## AlHI2 adsorbed on Al-terminated Ni2Al3(10-11)
detailed balance with unit sticking on optB88-vdW//rev-vdW-DF2 results
remark: the same calculation in rev-vdW-DF2 missed its lab check on binding energies
log10(k_des/s⁻¹) at 200 °C: -11.7
log10(k_des/s⁻¹) at 300 °C: -6.7
log10(k_des/s⁻¹) at 400 °C: -3.3

## InP [F-43m, #216], ordered alloy with B on 1 of 8 In sites, charge-neutral In7BP8 cell with F-43m symmetry, sheared on the (111) plane in the [11-2] direction, remaining stresses relaxed to zero
RPBE results
remark: not checked against measurements; earlier instabilities weren't tested; the crystal gives way abruptly
τ_ideal (true shear stress, first peak): 3.86 GPa
engineering shear strain γ at the ideal shear strength: 26.2 %

## (0001)-oriented Si3Ti5 surface [P6_3/mcm, #193], Mn5Si3-type structure, 15.3 Å slab, relaxed in the 1×1 cell, cut between atomic planes 1.28 Å apart, with Ti outermost on one side and Ti and Si on the other, on the side cut with Ti and Si outermost, for the Ti atom 0.18 Å below the outermost atom
r²SCAN results
remark: r2SCAN probably overstates the clean faces' magnetism
vertical shift from the bulk lattice site (positive towards the vacuum): -0.17 Å
in-plane displacement from the bulk position: 0.00 Å
Bader charge: 1.08 e
d_min(Ti-Si): 2.541 Å
site-resolved magnetic moment: 0.32 μB

## bare Co(0001), surface Co atom (bonded to 9 Co, and to 2 F of the adsorbate; 0.1 Å above the adsorbate-free surface's top heavy atom) beside the adsorbed product of the step WF5* → WF4* + F* (earlier: WF6 dissociates at its bond to F), coverage 1.19 per nm²
r2SCAN+rVV10 results
remark: the product may have lower forms
lower end of the Co–Co bond-length range: 2.44 Å
longest Co–Co bond length: 2.59 Å
interatomic distance of the Co-F bond (substrate to adsorbate): 2.04 Å

## CuZn [Pm-3m, #221], cleavage on the (110) plane, both surfaces Cu–Zn terminated, initial interplanar distance 2.06 Å at the cleavage plane
RPBE on rescaled r2SCAN geometries results
remark: not checked against measurements
Griffith work of fracture after relaxation in a 1×1 in-plane cell (both fracture surfaces together): 1.85 J m-2
unrelaxed work of separation (both surfaces combined): 1.895 J m-2
maximum traction under rigid separation (estimated at the r2SCAN peak-traction opening): 14.5 GPa

## bare Mo(110) slab, surface Mo atom (bonded to 10 Mo, and to Al of the adsorbate; 0.1 Å below the adsorbate-free surface's top heavy atom) beside intact adsorbed AlMeCl2, adsorbate coverage of 0.89 per nm²
PBEsol ΔSCF on r2SCAN+rVV10 geometries results
remark: its lab check passed, but had no case like this; at best metastable, as a reacted form is lower
E_B(Mo 3d5/2) (E_F = 0, calibrated to one experimental line): 227.45 eV
Mo 3d5/2 binding energy shift relative to the substrate peak: -0.45 eV

## a-InGaZnO (In:Ga:Zn = 2:3:1), O atom (bonded to 1 In, 2 Ga and 1 Zn; to 1 In and 2 Ga without the defect; 3.64 Å from the defect) at an O vacancy (charge +2; the missing O was bonded to 2 Ga and 1 Zn; nearest metals Ga at 2.0 Å, Zn at 2.1 Å, Zn at 2.7 Å, Ga at 3.2 Å and Ga at 3.2 Å)
r²SCAN results
remark: not checked against measurements; a learned potential made the glass; includes a lasting rearrangement of the glass; without the cell's charged background, about 0.2 eV higher per unit of positive charge; with the core hole its sign may differ
initial-state O 1s core-level binding energy shift relative to the O average in the defect-free film: 0.49 eV
O 1s binding energy shift without final-state effects, relative to the same atom in the absence of the defect: 0.48 eV

## antipolar Pbca-HfO2 with 3.12% of the host cations replaced by strontium and 6.25% by niobium, σ = 0, single SQS configuration, Hf29Nb2SrO64
r2SCAN+rVV10 results
remark: not checked against measurements
smallest pseudocubic lattice constant: 5.000 Å
intermediate edge length of the pseudocubic cell: 5.059 Å
max(a_pc, b_pc, c_pc): 5.227 Å